DFT results

We ran r2SCAN+rVV10 on a free-standing (-111) film of 6 cation layers cut from monoclinic (P21/c) ZrO2 (bare, doped with 2 Nd for Zr and 1 O vacancy per 44 Å² cell, dopants in the outermost cation layer) (remark: not checked against measurements) and found that its solution energy (taking up hexagonal Nd2O3 and giving off monoclinic ZrO2) is -0.428 eV per Nd and its change on doping in the vacuum-level step (face near the dopants minus far face) is -1.29 eV.